Calculated properties

| compound | space group | method | bulk modulus [GPa] |
|---|---|---|---|
| Rh2O3 | Pbcn | r²SCAN | 263 |